optB88-vdW gives wurtzite aluminium nitride an electron effective mass of 0.32 m_e.
HSE gives delafossite LaCuO2 [R-3m] (at 16 GPa) a calculated smallest direct gap of 4.086 eV.